Calculated properties

Formula; Symmetry; System; Method; Remark; Result
Ba2Pt6GeB; R-3m; -; r2SCAN meta-GGA; -; "Pt-site Vzz -18.5 ×10²¹ V/m²; Pt quadrupolar asymmetry parameter ηQ 0.16"
HgTcO4F; C2/m; -; r2SCAN+rVV10; -; "Hg-site Vzz -31.1 ×10²¹ V/m²; Hg quadrupolar asymmetry parameter ηQ 0.32; absolute value of eQV_zz/h at the mercury nucleus 291 MHz; frequency of the uppermost Hg NQR line 148 MHz; Tc quadrupolar asymmetry parameter ηQ 0.23"
Pm-3m RuAl(110) on Pn-3m Cu2O(110); -; -; r2SCAN+rVV10; -; interfacial dipole shift 0.49 eV
Ca3Al2Ge2; Immm; conduction electrons; r2SCAN + SOC; The undoped crystal's own electrons and holes change the coefficient by 10 μV/K or more up to 10²¹ per cm³ at 300 K, up to 10²¹ at 600 K and up to 10²¹ at 900 K, and the second set's often at heavier doping and lower temperature too. Those values, of which some even have their sign reversed, hang on the overlap, and on giving electrons and holes the same relaxation time. r2SCAN can close a real gap. HSE06 gives these bands no gap; 600 K Seebeck coefficient when doped to 1e+21 carriers per cubic centimeter 1 μV K⁻¹
calcium pyroantimonate (Ca2Sb2O7); Imma; W-on-Sb substitution (W(Sb)), 4b (0 0 0.5), allowed μi giving the lowest defect E_form; r2SCAN with HSE06 band edges; further charges may be stable; formation energy for EF in the middle of the band gap -0.44 eV
Na2AgMnBr6; P1; -; r2SCAN meta-GGA; -; "magnetic Curie temperature 287 K; magnetic transition temperature from mean-field theory (MFT) 343 K; Weiss constant θ 343 K; total magnon bandwidth W_mag 59 meV; spin-wave exchange stiffness D 491 meV Å²; A_exch 2.9 pJ/m"
GdNb2O6; P-1; -; r2SCAN meta-GGA; -; "me* at 22° from [10−1] 5.8 m_0; electron effective mass me* at 19° from a 8.3 m_0; electron effective mass m* along a direction tilted 25° from the reciprocal axis b* 10 m_0"
Y2PdAuGa4; Amm2; 197Au Mössbauer spectrum; r2SCAN meta-GGA; -; "quadrupole splitting ΔEQ of Au 0.88 mm/s; Au-site Vzz 8.11 ×10²¹ V/m²; Au quadrupolar asymmetry parameter ηQ 0.35"
C8H7Cl2N3S; P-1; -; r2SCAN+rVV10 shifted to the HSE06 gap; -; Abbe number 8.3
HgCrSeO6; C2; -; r2SCAN meta-GGA; -; "Hg-site Vzz -12.3 ×10²¹ V/m²; Hg quadrupolar asymmetry parameter ηQ 0.67; absolute value of eQV_zz/h at the mercury nucleus 115 MHz; frequency of the uppermost Hg NQR line 61.7 MHz"
Cu2AuInS4; I-42m; -; r2SCAN meta-GGA; -; "absolute value of eQV_zz/h at the gold nucleus 33.6 MHz; frequency of the uppermost Au NQR line 16.8 MHz"
FeIrP; F-43m; -; r2SCAN + SOC; -; "m_orb(Fe) for M ∥ [1 −1 1] 0.055 Bohr magnetons; m_orb(Fe) for M ∥ [110] 0.031 Bohr magnetons"
zinc silicate-III; Pnma; Zn interstitial (Zn(i)), at the defect's most favorable μ limit; r2SCAN with HSE06 band edges; further charges may be stable; formation energy for EF in the middle of the band gap -0.70 eV
V12FeGe3; Pmmm; -; r2SCAN + SOC; -; "magnetocrystalline anisotropy coefficient 0.051 MJ/m³; magnetic anisotropy energy (MAE) 0.067 meV per magnetic atom"
ZnAl2GeN4; I-42m; O on N's site, in equilibrium with the phases into which the crystal would decompose; r2SCAN with HSE06 band edges; further charges may be stable; formation energy for EF in the middle of the band gap 0.66 eV
Hf6PtZn5; Immm; -; r2SCAN meta-GGA; -; "Pt-site Vzz 2.15 ×10²¹ V/m²; Pt quadrupolar asymmetry parameter ηQ 0.15"
Ag3MnCr2Se6; C2/m; -; r2SCAN + SOC; -; "magnetocrystalline anisotropy coefficient 0.29 MJ/m³; magnetic anisotropy energy (MAE) 0.15 meV per magnetic atom; μ₀H_K 1.5 T; hardness parameter κ 1.24; upper limit of the energy product 47 kJ/m³"
Sc3NiIr; Pmmn; -; r2SCAN meta-GGA; -; "Ir-site Vzz -9.16 ×10²¹ V/m²; Ir quadrupolar asymmetry parameter ηQ 0.22"
Ti2MnCoPt2Ga2; P-4m2; -; r2SCAN + SOC; -; "magnetocrystalline anisotropy coefficient -1.19 MJ/m³; magnetic anisotropy energy (MAE) -0.43 meV per magnetic atom"
OsNF3; Cmcm; -; r2SCAN+rVV10; -; "Os-site Vzz 24.5 ×10²¹ V/m²; Os quadrupolar asymmetry parameter ηQ 0.04; absolute value of eQV_zz/h at the osmium nucleus 510 MHz; frequency of the uppermost Os NQR line 255 MHz"
Sb (0001)/TiO2 (110) (rutile structure) stack; -; -; r2SCAN+rVV10; -; separation between the metal and substrate slabs 2.54 Å
C2H7Cl2MnNO2; C2/c; -; r2SCAN + SOC; -; "m_orb(Mn) for M ∥ [1 0 −0.69] 0.004 Bohr magnetons; m_orb(Mn) for M ∥ [203] 0.003 Bohr magnetons"
Tl3Cr2UTe6; C2/m; -; r2SCAN+rVV10; -; "orbital-resolved DOS at EF for Tl 6s (eV⁻¹ per Tl atom) 0.019; orbital-resolved DOS at EF for Tl 6p (eV⁻¹ per Tl atom) 0.14; orbital-resolved DOS at EF for Cr 3d (eV⁻¹ per Cr atom) 0.37; orbital-resolved DOS at EF for U 6d (eV⁻¹ per U atom) 0.061; orbital-resolved DOS at EF for U 5f (eV⁻¹ per U atom) 0.83; orbital-resolved DOS at EF for Te 5s (eV⁻¹ per Te atom) 0.022"
LaYIr2Ga2; P-3m1; -; r2SCAN meta-GGA; -; "Ir-site Vzz 33.8 ×10²¹ V/m²; Ir quadrupolar asymmetry parameter ηQ 0.00; absolute value of eQV_zz/h at the iridium nucleus 668 MHz; frequency of the uppermost Ir NQR line 334 MHz"
Sr2CaMg2; P2_1/m; -; r2SCAN meta-GGA; -; electronic density of states at the Fermi level N(EF) 0.73 per eV per atom
o-lithium manganese(III) oxide; -; -; r2SCAN + SOC; -; "m_orb(Mn) for M ∥ [0.09 1 0] -0.019 Bohr magnetons; orbital magnetic moment of manganese with spins along c 0.000 Bohr magnetons"
RbCdFe2Cl8; C2/m; -; HSE06 hybrid DFT; -; "max. abs. magnetic moment per Fe atom (within atomic spheres) 4.06 Bohr magnetons; max. abs. magnetic moment per Cl atom (within atomic spheres) 0.19 Bohr magnetons"
Y2ZrZn; P4/mmm; -; r2SCAN meta-GGA; The state that began with all its spins parallel has lost its moments, and lies 27 meV per spin above this order in r2SCAN, which is far less than parallel spins do in the model. So its spins don't follow the model, and none of these values can be relied on; max. magnon speed 110 km/s
CoNi2AuN; P4/mmm; -; r2SCAN meta-GGA; -; "Au-site Vzz -5.00 ×10²¹ V/m²; Au quadrupolar asymmetry parameter ηQ 0.00; absolute value of eQV_zz/h at the gold nucleus 66.1 MHz; frequency of the uppermost Au NQR line 33.1 MHz"
SrIrSb; Pnma; -; r2SCAN meta-GGA; -; "Ir-site Vzz 16.8 ×10²¹ V/m²; Ir quadrupolar asymmetry parameter ηQ 0.19"
NaHg2; P6/mmm; -; r2SCAN meta-GGA; -; "Hg-site Vzz 14.8 ×10²¹ V/m²; Hg quadrupolar asymmetry parameter ηQ 0.00"
SrSc2(SeO3)4; P-1; Mn-on-Sc substitution (Mn(Sc)), 1e site at (0.5, 0.5, 0), most favorable growth conditions for the defect; r2SCAN with HSE06 band edges; further charges may be stable; formation energy for EF in the middle of the band gap 0.17 eV